r²SCAN predicts that Sr₂IrBiO₆ (P1̄) (remark: not the ground state; doubtful) has a net magnetic moment of 0.2 μB/atom. HSE06 predicts that SnC₆Si (I4̄) has a median energy of the optical transitions of 8.350 eV. optB86b-vdW predicts that AgLiCdSiSe₄ (I4̄) has a hole mass (harmonic mean over directions) of 0.912 m_e and a median energy of the optical transitions of 4.746 eV. PBEsol gives Hf substituting for Zn in wurtzite ZnO (P63mc) (1 in 18) a calculated widest gap near the Fermi level of 0.674 eV and a calculated gap between filled and empty levels of 0.000 eV. When undoped ZnO (wurtzite, P63mc) is measured, the band gap is 3.2 eV.